r2SCAN gives a Zn atom (bonded to 4 O at 1.93 to 1.99 Å) in amorphous In-Ga-Zn-O (In:Ga:Zn = 1:1:4) (defect-free quenched configuration #2) (remark: such values missed their lab check; a learned potential made the glass) a C_Q (e²qQ/h) of ⁶⁷Zn of 10.0 MHz and a η (EFG) of 0.82.